Simulation summary

r2SCAN predicts that a substitutional Hf impurity at the Bi site in anti-ThCr2Si2-type La2BiO2 (with 11.1% hafnium) has a mean distance from the doped site to its 20 nearest neighbours of 3.894 Å and a change in volume per atom of 1.805 %.